Computed values

PET-OMat-S (machine-learned potential) run on orthorhombic ordered Ta0.75Nb0.25Pt2 in Immm, #71 (remark: doubtful: the cell and its end members may not have kept one structure) finished: ΔH_mix relative to TaPt2 (I4/mmm) and NbPt2 (I4/mmm) = -0.904 meV/atom
PET-OMat-S (machine-learned potential) run on orthorhombic ordered Ta0.5Nb0.5Pt2 in Cmmm, #65 finished: ΔH_mix relative to TaPt2 (I4/mmm) and NbPt2 (I4/mmm) = -1.450 meV/atom